{"compound": "YbVO3", "space_group": "Pnma", "system": "(001) surface, 10.3 Å film", "method": "PBEsol", "remark": "doubtful", "work function φ [eV]": 3.24}
{"compound": "Ga2Ni9Zn", "space_group": "P4/mmm, no. 123", "system": "Co_Ni defect (site 3 of 4), 1 in 36", "method": "r2SCAN", "remark": "doubtful: the run may have ended in a false, metastable or unconverged electronic or spin state", "a [angstrom]": 3.541, "lattice parameter c [angstrom]": 10.61, "average nearest-neighbor distance at the 12-coordinate dopant site [angstrom]": 2.508, "ΔV/V (per-atom volumes) [%]": 0.169}